DFT results

| Formula | Symmetry | System | Theory | Result |
|---|---|---|---|---|
| Hf4Ru5Zn | P4/mmm, tetragonal | P = 10 GPa | HSE | average DOS within approximately ±0.2 eV of the Fermi level 0.253 states/eV per atom |
| CsRbCdNiF6 | F-43m | spins alternating (111) planes | AM05 | highest spin moment of any atom 1.639 μ_B |